DFT results

We ran PBEsol on SnWTe$_4$ (110) (Imma, no. 74) (8.4 Å film) and found that its surface formation energy is 0.19 J m-2.

When chalcopyrite CuBS$_2$ is calculated with revTPSS (remark: doubtful: it includes the strain energy of another functional's geometry), the formation energy from the elements is -0.28 eV per atom.

We ran revPBE+D3(BJ) on a two-dimensional structure of Ge$_4$H and found that its electron affinity is 4.22 eV.

When a substitutional Sb impurity at the Si site (SbSi) in B20 NiSi (P2$_1$3, no. 198) (1 in 16) is calculated with PBEsol, the substitution energy E$_{sub}$ is 2.37 eV.

When a neutral vacancy on the Ge sublattice (VGe) in a sheet of GeSSe (48-atom cell) is calculated with r2SCAN, the computed largest eigenvalue gap in the neighborhood of the Fermi level is 0.555 eV and the computed energy separation between the highest filled and lowest empty states is 0.000 eV.

When PtPdGeSi (100) (Pmn2$_1$, no. 31) (3.6 Å film) is calculated with PBEsol, the average nearest-neighbor distance is 2.412 Å, the slab thickness between the outermost nuclei is 2.885 Å and the shortest interatomic distance is 2.371 Å.

We ran PBEsol on InTe (101) (I4/mcm, no. 140) (5.4 Å film) and found that its electron affinity is 4.14 eV.

When HgPb$_3$SeTe$_3$ (010) (Amm2, no. 38) (12.1 Å film) is calculated with PBE, the ionization potential (IP) is 4.62 eV.

When a two-dimensional structure of Sb$_4$SSe$_2$Te$_3$ (Cm, no. 8) (1 layer) is calculated with r²SCAN+rVV10 (remark: doubtful: it includes the strain energy of another functional's geometry), the formation energy from the elements is -0.13 eV per atom.

We ran AM05 on PbGe (110) (F-43m, no. 216) (4.6 Å film) and found that its ionization potential (IP) is 4.23 eV.

When the (100) surface of PdNiGaAs (Pmn21) (3.5 Å film) is calculated with MACE-MPA-0 (machine-learned potential), the surface formation energy is 0.83 J m-2.

When neutral Mo on the Se site (MoSe) in ordered MoS$_{1.5}$Se$_{0.5}$ (P-6m2, no. 187) (36-atom cell) is calculated with rev-vdW-DF2 (remark: doubtful: the moment doesn't fit the electron count, so bands are partly filled on this k-mesh), the computed energy separation between the highest filled and lowest empty states is 0.000 eV.